Calculated properties

hexagonal La1 P1 Rh1 (space group P6₃/mmc)
functional: r²SCAN
formation energy per atom: -1.38 eV per atom

triclinic Ag1 Cl8 H2 Pu1 (space group P-1)
functional: r2SCAN+rVV10
formation energy per atom: -1.22 eV per atom

Sc11Ru4 (space group Fm-3m)
functional: r²SCAN
formation energy per atom: -0.41 eV per atom

tetragonal B8 Ni2 Ru18 Ti9 (space group P4/mbm)
functional: r²SCAN
formation energy per atom: -0.57 eV per atom

hexagonal As3 Mn4 Sb1 (space group P-6m2)
functional: r²SCAN
formation energy per atom: -0.37 eV per atom

hexagonal Au1 C2 Ge1 V4 (space group P-6m2)
functional: r²SCAN
formation energy per atom: -0.48 eV per atom

monoclinic Ca3 Ir1 Sr1 (space group C2/m)
functional: r²SCAN
formation energy per atom: -0.25 eV per atom

tetragonal Fe2 O3 Pr2 S2 (space group I4/mmm)
functional: r²SCAN
formation energy per atom: -2.24 eV per atom